First-principles data

| Compound | Space group | Theory | Result |
|---|---|---|---|
| tetragonal Li₂PdPbO₄ | #119 | PBEsol | crystal density 7.367 g/cm³; mean nearest-neighbor separation 2.155 Å; lattice constant a 4.455 Å; c 8.893 Å; average Li-site bond length (4 nearest neighbors) 2.223 Å |
| rhombohedral YInNi₂O₆ | #146 | PBEsol | crystal density 6.696 g/cm³; mean nearest-neighbor separation 1.970 Å; lattice constant a 5.270 Å; c 12.90 Å; average Y-site bond length (6 nearest neighbors) 2.306 Å |
| Ca2InSbO6 | P4/mmm | PBEsol | crystal density 5.165 g/cm³; mean nearest-neighbor separation 2.120 Å; lattice constant a 4.035 Å; c 8.150 Å; average Ca-site bond length (12 nearest neighbors) 2.876 Å |
| tetragonal Sr₂HfNbO₆ | #87 | PBE | crystal density 6.609 g/cm³; mean nearest-neighbor separation 2.169 Å; lattice constant a 5.751 Å; c 8.244 Å; average Nb-site bond length (6 nearest neighbors) 2.038 Å |